[HSE06 on r2SCAN geometries] a-InGaZnO4 (cooling rate 3 K/ps), 24 In atoms, defect-free, melt-quenched sample 4 (remark: such values missed their lab check, which had only other elements; a learned potential made the glass): average magnitude of the ¹¹⁵In quadrupole coupling constant C_Q over all In atoms = 226 MHz, mean absolute ¹¹⁵In C_Q of the 4 InO5 sites = 263 MHz, mean absolute ¹¹⁵In C_Q of the 20 InO6 sites = 218 MHz
[r2SCAN with semicore states] a-In-Zn-O (cation ratio In:Zn = 1:1), 36 In atoms, defect-free, melt-quenched sample 3 (remark: such values missed their lab check, which had only other elements; a learned potential made the glass): average magnitude of the ¹¹⁵In quadrupole coupling constant C_Q over all In atoms = 212 MHz, mean absolute ¹¹⁵In C_Q of the 15 InO5 sites = 238 MHz, mean absolute ¹¹⁵In C_Q of the 21 InO6 sites = 193 MHz
[r2SCAN with semicore states] In-Ga-Zn oxide (amorphous, 10:1:1 metal atomic ratio), 60 In atoms, defect-free, melt-quenched sample 1 (remark: such values missed their lab check, which had only other elements; a learned potential made the glass): average magnitude of the ¹¹⁵In quadrupole coupling constant C_Q over all In atoms = 208 MHz, mean absolute ¹¹⁵In C_Q of the 30 InO5 sites = 221 MHz, mean absolute ¹¹⁵In C_Q of the 29 InO6 sites = 188 MHz
[HSE06 on r2SCAN geometries] In-Ga-Zn oxide (amorphous, 5:1:3 metal atomic ratio), 40 In atoms, defect-free, melt-quenched sample 4 (remark: such values missed their lab check, which had only other elements; a learned potential made the glass): average magnitude of the ¹¹⁵In quadrupole coupling constant C_Q over all In atoms = 218 MHz, mean absolute ¹¹⁵In C_Q of the 18 InO5 sites = 242 MHz, mean absolute ¹¹⁵In C_Q of the 22 InO6 sites = 199 MHz